the cerium zinc germanide CeZnGe in P6_3/mmc was studied in GGA-PBEsol, where its bulk modulus B equals 78 GPa.
Li2PdIn in F-43m was studied in vdW-DF-cx, where its bulk modulus B equals 64 GPa.
intermetallic MoCo5 in Cmmm was studied in r²SCAN, where its bulk modulus B equals 209 GPa.
the nickel lead germanide Ni5PbGe in P4/mmm (at the lattice parameters of Pt5PbGe) was studied in GGA-PBEsol, where its bulk modulus B equals 32 GPa.
Within PET-OMat-S (machine-learned potential), SnGe5S3Te3 in Cm is found to have a bulk modulus B of 28 GPa.
Within SG4, the barium aluminum tin phosphide Ba2AlSnP in P2_1/m (remark: doubtful: differences from other cells or methods may come from unequal k-meshes, smearings or other settings) is found to have a bulk modulus B of 23 GPa.
Within PET-MAD-S 1.6 (machine-learned potential), the silver germanide Ag8Ge in I4/mmm (at the lattice parameters of Pd8Ge) is found to have a bulk modulus B of 197 GPa.
Within LDA, PSbSc2 in P6_3/mmc is found to have a bulk modulus B of 90 GPa.
intermetallic Ru4CuNi in P3m1 was studied in PET-OMat-S (machine-learned potential), where its bulk modulus B equals 239 GPa.
intermetallic Pd4Pt3 in Imm2 was studied in PET-OMat-S (machine-learned potential), where its bulk modulus B equals 197 GPa.
SeSn5Te4 in R-3m was studied in MACE-MPA-0 (machine-learned potential), where its bulk modulus B equals 39 GPa.
intermetallic Zr3Ni4 in I4/mmm was studied in EAM (force field) (remark: doubtful: it relaxed to a cell whose proportions differ from the given one's by over 8%), where its bulk modulus B equals 129 GPa.
Within SevenNet-0 (machine-learned potential), intermetallic TiNbRu4Co2 in Pmm2 is found to have a bulk modulus B of 225 GPa.
pyrite-type O2Si in Pa-3 was studied in PET-OMat-S (machine-learned potential), where its bulk modulus B equals 309 GPa. In the lab, O2Si (amorphous, vitreous silica) shows a bulk modulus of 37.4 GPa (298 K).
intermetallic Cu4AgAl5 in P4/mmm was studied in GGA-PBEsol, where its bulk modulus B equals 120 GPa.
Within MACE-MPA-0 (machine-learned potential), intermetallic TaAu2 in P6/mmm is found to have a bulk modulus B of 223 GPa.